{"formula": "TaMoN", "sg": "P4/nmm", "case": "(100) surface, 7.7 Å film", "xc": "DFT-r2SCAN", "DOS near E_F (about ±0.2 eV) [states/eV per atom]": 0.648}